Calculated properties

bare WC(0001), ending in W versus amorphous SiO2 with 4.1 OH per nm², initial uptake of (cyclopentadienyl)tris(dimethylamido)hafnium with no inhibitor, precursor at 10 Pa; transition-state theory on rev-vdW-DF2//r2SCAN+rVV10 (no better than guessing on published processes) (remark: this method missed its lab check on sticking probabilities; first steps on ideal surfaces, not a film's selectivity; one patch of a glass that a learned potential made; the slab has a lower form; this approach missed its lab check on selectivity; uptake on WC(0001) may be too high); log₁₀ of the uptake-rate ratio of WC(0001) to SiO$_{2}$ at 150 °C: 0.0; log₁₀ of the uptake-rate ratio of WC(0001) to SiO$_{2}$ at 250 °C: 0.0; log₁₀ of the uptake-rate ratio of WC(0001) to SiO$_{2}$ at 350 °C: 0.0